Formula	Space group	Method	Remark	net magnetic moment μ [Bohr magnetons per atom]
tetragonal ytterbium nickel antimonide YbNiSb2	P4/nmm, tetragonal	GGA-PBE	-	0.00
RbTiMo2O8	P-3m1	r²SCAN	the magnetic order is undecided	0.08
ZrIBr	Pnma	r²SCAN+rVV10	-	0.00
tetragonal Br2ClRb	P4/mmm, tetragonal	r²SCAN	-	0.00
monoclinic iron gallium fluoride FeGaF6	P21/c, monoclinic	r²SCAN	-	0.00
FeHfTaO6	P42nm	GGA-PBE	-	0.00
trigonal cesium silver fluoride CsAgF2	P3121, trigonal	r²SCAN	-	0.00
triclinic cerium europium gold oxide CeEu2AuO6	P-1, triclinic	r²SCAN	-	1.30
PaOF3	Immm	r²SCAN+rVV10	-	0.00
CuPS3	C2221	HSEsol	-	0.00
cubic Ti-Zn compound TiZn	Fd-3m, cubic	r²SCAN	-	0.97
NiMnN2	R-3m	r²SCAN	-	0.00
tetragonal magnesium nickel iron telluride MgNiFe2Te4	I-42m, tetragonal	r²SCAN	-	0.00
tetragonal lithium indium chloride LiInCl2	I4/mcm, tetragonal	r²SCAN+rVV10	-	0.00
tetragonal Ta-Ni-Ir compound TaNiIr2	P4/mmm, tetragonal	r²SCAN	-	0.17
orthorhombic LiS2Sb	Pna21, orthorhombic	r²SCAN	-	0.00
tetragonal zirconium titanium arsenide ZrTiAs	I4/mmm, tetragonal	r²SCAN	-	0.00
tetragonal Sm-Mg-Sn compound SmMgSn2	P4/mmm, tetragonal	r²SCAN	4f moments left out	0.00
Ni3AuAs8	R-3	r²SCAN	-	0.00
orthorhombic cesium telluride Cs2Te3	Cmc21, orthorhombic	r²SCAN	-	0.00
cubic K2TeI6 (potassium hexaiodotellurate(IV))	Fm-3m, cubic	r²SCAN+rVV10	-	0.00
trigonal sodium palladium hydride NaPd2H2	P-3m1, trigonal	GGA-PBEsol	-	0.00
monoclinic O5ReSb2	C2, monoclinic	GGA-PBEsol	-	0.00
Mn3Ru	I4/mmm	r²SCAN	-	1.01